Simulation summary

Pnma NiSi(001) on P-31m CdAs2O6(10-10) / r2SCAN+rVV10 / minimum distance across the interface d_min 1.59 Å / interface dipole -1.57 eV
P63/mmc TiSe(10-10) on R-3m KPrO2(10-14) / r2SCAN+rVV10 / minimum distance across the interface d_min 3.17 Å / interface dipole 0.616 eV
film of Pt(111) on ferroelectric orthorhombic HfO2(210) / r2SCAN+rVV10 / minimum distance across the interface d_min 2.01 Å / interface dipole 0.657 eV
film of HfW2(110) on BeSe(110) / r2SCAN+rVV10 / minimum distance across the interface d_min 2.35 Å / interface dipole -1.13 eV
Fm-3m CsF(100) on P4mm PbTiO3(210) / r2SCAN+rVV10 / minimum distance across the interface d_min 1.92 Å / interface dipole -1.26 eV
P63/mmc La(0001) on Pnma YScO3(110) / r2SCAN+rVV10 / minimum distance across the interface d_min 2.27 Å / interface dipole 1.97 eV
Pa-3 CuS2(100) on Fm-3m CoO(100) / r2SCAN+rVV10 / minimum distance across the interface d_min 2.37 Å / interface dipole 1.69 eV
film of Pt2Si3(0001) on BaTiSi3O9(0001) / r2SCAN+rVV10 / minimum distance across the interface d_min 1.63 Å / interface dipole -1.05 eV
film of ZrTe5(010) on GaAs(111)A, lattice match 2 / r2SCAN+rVV10 / minimum distance across the interface d_min 2.62 Å / interface dipole -0.0697 eV
film of NbTe2(10-1) on InAs(110) / r2SCAN+rVV10 / minimum distance across the interface d_min 2.64 Å / interface dipole 0.359 eV
film of Li(100) on CdP2(100) / r2SCAN+rVV10 / minimum distance across the interface d_min 2.44 Å / interface dipole -0.550 eV
Fm-3m Cu(111) on P42/mnm MgTa2O6(100) / r2SCAN+rVV10 / minimum distance across the interface d_min 1.98 Å / interface dipole -0.261 eV
film of NiGe(001) on CaPdF6(01-12) / r2SCAN+rVV10 / minimum distance across the interface d_min 1.76 Å / interface dipole -1.90 eV
film of Co2MnGe(100) on PrOCl(001) / r2SCAN+rVV10 / minimum distance across the interface d_min 2.43 Å / interface dipole -0.0741 eV
film of Ag(111) on SnSb2Te4(0001) / r2SCAN+rVV10 / minimum distance across the interface d_min 2.77 Å / interface dipole 0.196 eV
P63/mmc Mg(0001) on F-43m YPtSb(110) / r2SCAN+rVV10 / minimum distance across the interface d_min 2.66 Å / interface dipole 0.220 eV